Simulation summary

wurtzite GaN co-doped with Mg (8.33% of cation sites) and Ti (8.33% of cation sites), (0001) film, in-plane biaxial strain 0%, a single quasi-random Ga$_{40}$Mg$_4$Ti$_4$N$_{48}$ configuration
functional: DFT (PBEsol)
remark: not checked against measurements
a-axis length: 3.209 Å
unit-cell dimension along the c axis: 5.183 Å

Zr$_7$P$_4$ (#12), relaxed using the r2SCAN functional, b the shortest axis and a the longest
functional: r2SCAN meta-GGA
⟨v$_F$⟩: 2.64 ×10⁵ m/s

the gas-phase dissociative ionization e⁻ + NHBr2 → NBr2⁺ + H + 2 e⁻
functional: CCSD(T)//ωB97X-D3(BJ)
remark: not checked against measurements
thermochemical threshold at 0 K: 13.02 eV

electron-attachment-induced cleavage of vapor-phase CrH$_2$ into neutral CrH and the atomic hydrogen anion
functional: B2GP-PLYP-D3(BJ)//ωB97X-D3(BJ)
remark: not checked against measurements
thermochemical threshold at 0 K: 1.43 eV

Sr3Zr2O7 (Cmc21)
functional: DFT (PBEsol)
remark: not checked against measurements
total (electronic + ionic) dielectric constant (at 0 K): 28

the reaction cyclo[C(CHCH)CHCHCHCH]* → cyclo[C(CHC)CHCHCHCH]* + H* on Ir(111)
functional: harmonic transition-state theory on RPBE//rev-vdW-DF2
log10 of the forward rate coefficient in s⁻¹ at 200 °C: 8.3
log10 of the forward rate coefficient in s⁻¹ at 300 °C: 9.2
log10 of the forward rate coefficient in s⁻¹ at 400 °C: 9.8
log10 of the site-normalized backward rate constant in s⁻¹ at unit coverages, 300 °C: 8.8

the aqueous cleavage of the Ge-H bond of GeH(GeH3)(OH)-H (a cluster model of germanium) by HF2⁻, 3 further explicit waters, etchant at 1 mol/L, direct path with no adduct
functional: r2SCAN-D4/SMD//B3LYP-D4
remark: this method missed its lab check; the change with temperature is unreliable; ωB97M-V's barriers for Ge and SiGe are far above those from measured etch rates
log10 of the reaction rate per bond in 1/s from the Eyring equation at 80 °C with 1 M etchant: -3.3

clean ruthenium (0001) surface, reaction CCTBA → Co2(CO)6* + C6H10* (CCTBA = dicobalt hexacarbonyl tert-butylacetylene), simulation cell cross-section 1.01 nm²
functional: optB88-vdW//r2SCAN+rVV10
remark: r2SCAN+rVV10 missed its lab check on barriers; a higher saddle may lie on the way; crowded by its periodic images; the adsorbed molecule has a nearly broken bond; the saddle covers only part of the step; the saddle may be that of another motion
reaction barrier from the adsorbed state: 0.54 eV

bare Mo(110) substrate, ordered monolayer of the phosphonic acid C8H19O3P (R-PO(OH)2 → RPO3H* + ½ H2, R = octyl), 4.09 molecules per square nanometre, with 2 in the computational cell
functional: r2SCAN+rVV10 on rev-vdW-DF2 geometries
remark: this kind of calculation missed its lab check; such changes were mostly too negative
Φ$_{coated}$ − Φ$_{uncoated}$: -2.50 eV

•Ga≡N3 defect near the interface of SiO$_2$ on polar-face Al$_{0.25}$Ga$_{0.75}$N, 0.6 Å into the Al0.25Ga0.75N from interface 1, the metal face, (0001), of Al0.25Ga0.75N against SiO2, total charge 0, reaction: among the atoms of Ga• + HF, a step that breaks O-H and forms O-H
functional: r2SCAN+rVV10 + transition-state theory with a kT/h prefactor
remark: one path at one site in one model; a more direct path may be much lower; more than one step, with one saddle converged; not checked against measurements
base-10 logarithm of the reverse rate constant (s⁻¹) including zero-point energy at 125 °C: 8.5
base-10 logarithm of the reverse rate constant (s⁻¹) including zero-point energy at 400 °C: 10.5

one N atom replacing one O atom in amorphous In-Ga-Zn oxide (In:Ga:Zn atomic ratio 2:2:1)
functional: HISS
remark: a learned potential made the glass; not checked against measurements, and a related check on crystals missed; a single hole may be bound too weakly
standard deviation over sites of the effective correlation energy U: 0.70 eV

polar orthorhombic (Pca21) ZrO2 with Ce on 6.25% of the cation sites, (001) film at -2% biaxial strain, one quasi-random Zr30Ce2O64 cell, lowest unconstrained path found for polarization reversal in 32 formula units
functional: DFT-LDA
remark: not checked against measurements
barrier height for polarization switching: 21.0 meV per formula unit